clean Ru(0001) surface, reaction Ta(NMe2)5 → Ta(NMe2)4* + NMe2* (Ta(NMe2)5 = pentakis(dimethylamido)tantalum) at a full inhibitor layer of bis(dimethylamino)dimethylsilane (bound by SiMe2(NMe2)2 → SiC6H17N2* + ½ H2; 1.9 per nm²), less one molecule per cell,, 1.57 nm² cell | optB88-vdW//r2SCAN+rVV10 (remark: not checked against measurements; the inhibitors move aside, over an unknown barrier) | reaction energy (from the separated reactants to the adsorbed products): -1.00 eV
perovskite CaTiO3 with 1 Ca for Ti and 1 O vacancy in 8 formula units, lowest arrangement found, stress-free, space group P1 | HSE06 on r2SCAN+rVV10 geometries (remark: not checked against measurements) | computed band gap: 3.84 eV